Task: estimate the HSE06 on r2SCAN geometries result for an O atom (bonded to 2 In and 1 Ga; 2.67 Å from the defect) at an O vacancy (charge +2; the missing O was bonded to 1 Ga and 3 Zn; nearest metals Zn at 1.8 Å, Ga at 2.0 Å, Zn at 2.8 Å, Zn at 2.8 Å and In at 3.5 Å) in underdense amorphous InGaZnO4 of density 5.24 g/cm³ (remark: such values missed their lab check; a learned potential made the glass; includes a lasting rearrangement of the glass).
Answer: NQCC C_Q for ¹⁷O 5.75 MHz

Task: estimate the HSE06 on r2SCAN geometries result for an O atom (bonded to 1 Ga and 3 Zn at 1.88 to 2.08 Å) in a-In–Ga–Zn–O with cation ratio In:Ga:Zn = 1:2:1 (defect-free, melt-quenched sample 1) (remark: such values missed their lab check; a learned potential made the glass).
Answer: NQCC C_Q for ¹⁷O -2.54 MHz

Task: estimate the r2SCAN with semicore states result for an O atom (bonded to 3 In and 1 Ga at 1.91 to 2.44 Å) in amorphous oxide of In and Ga in the atomic ratio 1:1 (defect-free, melt-quenched sample 1) (remark: such values missed their lab check; a learned potential made the glass).
Answer: NQCC C_Q for ¹⁷O -2.00 MHz

Q: What does HSE06 on r2SCAN geometries give for an O atom (bonded to 2 Ga and 1 Zn; 3.90 Å from the defect) at interstitial H (charge +1; as a hydroxyl; nearest metals Zn at 2.4 Å, Zn at 2.5 Å, Ga at 2.6 Å, Zn at 2.7 Å and In at 2.7 Å) in a-In–Ga–Zn–O with cation ratio In:Ga:Zn = 1:3:2 (remark: such values missed their lab check; a learned potential made the glass)?
A: The NQCC C_Q for ¹⁷O is 5.44 MHz.

Task: estimate the LAK on r2SCAN geometries result for an O atom (bonded to 1 Ga and 2 Zn; to 1 Ga and 3 Zn without the defect; 3.82 Å from the defect) at interstitial H (charge +1; as a hydroxyl; nearest metals Zn at 2.3 Å, Zn at 2.4 Å, Zn at 2.5 Å, Zn at 2.7 Å and Zn at 2.7 Å) in amorphous oxide of Ga and Zn in the atomic ratio 1:5 (remark: such values missed their lab check; a learned potential made the glass; includes a lasting rearrangement of the glass).
Answer: NQCC C_Q for ¹⁷O 4.32 MHz

Q: What does HSE06 on r2SCAN geometries give for an O atom (bonded to 2 In and 1 Ga; 2.94 Å from the defect) at an O vacancy holding one H (charge +1; as H on metal; the missing O was bonded to 3 In and 1 Zn; nearest metals Zn at 1.9 Å, In at 2.1 Å, In at 2.5 Å, In at 2.6 Å and Zn at 3.5 Å) in a-In–Ga–Zn–O with cation ratio In:Ga:Zn = 2:1:1 (remark: such values missed their lab check; a learned potential made the glass)?
A: The NQCC C_Q for ¹⁷O is 5.12 MHz.

Task: estimate the HSE06 on r2SCAN geometries result for an O atom (bonded to 1 Ga and 2 Zn; 2.76 Å from the defect) at interstitial H (charge -1; as H on metal; nearest metals Ga at 1.5 Å, Zn at 2.2 Å, Zn at 2.3 Å, Zn at 2.9 Å and Zn at 3.4 Å) in amorphous oxide of Ga and Zn in the atomic ratio 1:2 (remark: such values missed their lab check; a learned potential made the glass; usually not the lowest form at this charge; the sign means little, as η is near 1).
Answer: NQCC C_Q for ¹⁷O 4.10 MHz

Task: estimate the HSE06 on r2SCAN geometries result for an O atom (bonded to 3 In and 1 Ga at 1.90 to 2.48 Å) in amorphous oxide of In and Ga in the atomic ratio 3:1 (defect-free, melt-quenched sample 2) (remark: such values missed their lab check; a learned potential made the glass).
Answer: NQCC C_Q for ¹⁷O -2.41 MHz

Q: What does LAK on r2SCAN geometries give for an O atom (bonded to 2 In and 2 Zn; 3.24 Å from the defect) at interstitial H (charge +1; as a hydroxyl; nearest metals Zn at 2.4 Å, Ga at 2.5 Å, Zn at 2.7 Å, Zn at 2.7 Å and Zn at 2.7 Å) in a-In–Ga–Zn–O with cation ratio In:Ga:Zn = 1:1:4 (remark: such values missed their lab check; a learned potential made the glass; includes a lasting rearrangement of the glass)?
A: The NQCC C_Q for ¹⁷O is -2.13 MHz.

Task: estimate the r²SCAN result for an O atom (bonded to 3 In; 3.32 Å from the defect) at interstitial H (charge +1; as a hydroxyl; nearest metals In at 2.6 Å, In at 2.6 Å, In at 2.7 Å, Ga at 2.8 Å and Ga at 2.9 Å) in a-In–Ga–Zn–O with cation ratio In:Ga:Zn = 3:1:2 (remark: such values missed their lab check; a learned potential made the glass).
Answer: NQCC C_Q for ¹⁷O 4.48 MHz and quadrupolar asymmetry parameter ηQ 0.45

Task: estimate the LAK on r2SCAN geometries result for an O atom (bonded to 3 Ga; 2.84 Å from the defect) at an O vacancy (charge +2; the missing O was bonded to 3 Ga; nearest metals Ga at 2.1 Å, Ga at 2.1 Å, Ga at 2.3 Å, Ga at 2.7 Å and Ga at 3.1 Å) in amorphous Ga2O3 (remark: such values missed their lab check; a learned potential made the glass).
Answer: NQCC C_Q for ¹⁷O 4.24 MHz

Task: estimate the LAK on r2SCAN geometries result for an O atom (bonded to 1 In, 1 Ga and 1 Zn; 3.54 Å from the defect) at interstitial H (charge +1; as a hydroxyl; nearest metals Zn at 2.4 Å, In at 2.6 Å, In at 2.7 Å, Zn at 2.8 Å and Ga at 2.9 Å) in amorphous In-Ga-Zn oxide (In:Ga:Zn = 2:2:1) (remark: such values missed their lab check; a learned potential made the glass; the sign means little, as η is near 1).
Answer: NQCC C_Q for ¹⁷O -4.86 MHz